Simulation summary

[DFT-HSE06] GaBNP, Ge_{Ga} center in a sheet, 1 of 8 replaced: calculated maximum gap around the Fermi energy = 1.973 eV, calculated gap between the highest occupied and lowest unoccupied levels = 0.000 eV
[mBEEF] Ba2CdB2O6 [C2/m, no. 12], (100) surface, slab thickness = 12.7 Å: IP = 4.44 eV
[SCAN+rVV10] WSeTe [Pmmn, no. 59], P_{Se} center, 1 of 8 replaced (remark: doubtful): total spin magnetic moment of the cell = 0.362 μB, largest atomic spin magnetic moment = 0.065 μB
[DFT (LDA)] Y6AlTe2 (yttrium aluminum telluride) [P-62m, no. 189], (10-10) surface, slab thickness = 7.1 Å (remark: doubtful: it includes the strain energy of another functional's geometry): surface energy σ = 0.88 J m-2
[SCAN+rVV10] V-Mo compound V7Mo2 [C2/m, no. 12], (100) surface, slab thickness = 9.0 Å: N(E) within ~0.2 eV of EF = 1.093 states/eV per atom
[DFT-PBEsol] Sr2CaIn2As4 (strontium calcium indium arsenide) [P-1, no. 2], O_{i}⁰ center, pure-element reservoirs, 36-atom supercell: formation energy E_f = -2.14 eV
[rev-vdW-DF2] WReO6 (tungsten rhenium oxide) [Amm2, no. 38], 2D form, 1 ML: enthalpy of formation = -1.84 eV/atom
[BEEF-vdW] Y2Mo2Ge2C, (100)-oriented slab, around 9 Å in thickness, indices relative to the ordered structure's axes, outermost Mo exchanged for Nb: WF = 3.58 eV
[DFT-HSE06] Tl2Cu2GeTe4 [Fmm2], (110) surface, 16.5 Å film: IP = 5.43 eV
[PET-MAD-S 1.6 (machine-learned potential)] InGaAs2 (indium gallium arsenide) [R-3m, no. 166], (11-20) surface, slab thickness = 5.8 Å: surface energy σ = 0.52 J m-2
[DFT-PBEsol] Sc2BiO [P4/nmm]: lowest optical phonon frequency at Γ (imaginary shown as negative) = 52.61 cm^-1
[HISS] Sc4B7C [Pmm2, no. 25], pair arrangement: intermediate: N(E) within ~0.4 eV of EF = 0.205 states/eV per atom
[r2SCAN+D3(BJ)] BaMgAsH [P3m1, no. 156], (11-20) surface, slab thickness = 9.0 Å: IP = 4.28 eV
[DFT-r2SCAN] Ti-Ta-Co compound Ti6TaCo5 [Immm, no. 71], V_{Ti}⁰ center (next to 7 Co, 1 Ta and 6 Ti), 24-atom simulation cell (remark: doubtful): total spin magnetic moment of the cell = 6.287 μB
[MVS] Ni8Sb (nickel antimonide) [I4/mmm, no. 139], (001) surface, slab thickness = 7.2 Å (remark: doubtful): net magnetization = 0.58 μB per atom
[DFT-HSE06] ZnAl5S8 (zinc aluminum sulfide) [F-43m, no. 216], Se_{S} center (next to 3 Al and 1 Zn), 1 of 32 replaced (remark: doubtful): N(E) within ~0.4 eV of EF = 0.144 states/eV per atom
[HSEsol] VO2 (vanadium oxide) [P-1, no. 2], (100) surface, slab thickness = 9.2 Å: net magnetization = 0.33 μB per atom
[SG4] InAl6Sb7 (indium aluminum antimonide) [R3m, no. 160], Ga_{In} center, 1 of 4 replaced: energy of substitution = -0.24 eV
[SOGGA] ScAu4Zn2Al [R-3m], neutral Sc vacancy, 32-atom cell: N(E) within ~0.4 eV of EF = 0.356 states/eV per atom
[HISS] AgTeSe4 [P2/c, no. 13], (110) surface, slab thickness = 7.9 Å: calculated band gap = 0.00 eV
[r2SCAN+D3(BJ)] ZrTe3 (zirconium telluride) [P2_1/m, no. 11], Hf_{Zr} center, 1 of 8 replaced (remark: doubtful): N(E) within ~0.4 eV of EF = 0.272 states/eV per atom
[DFT-PBEsol] BaYNO [Pca2_1, no. 29]: bulk modulus B0 = 74 GPa
[v2-sregTM] YSc2S3 (yttrium scandium sulfide) [P-3m1, no. 164], V_{Y}⁰ center, 24-atom simulation cell: N(E) within ~0.4 eV of EF = 0.448 states/eV per atom
[DFT-r2SCAN] Rh-Ni-Cu-Zn compound RhNiCuZn [F-43m, no. 216], (110) surface, slab thickness = 10.2 Å (remark: doubtful: the cells may be in different spin or electronic states, so their differences needn't come from the stated change): surface energy σ = 1.88 J m-2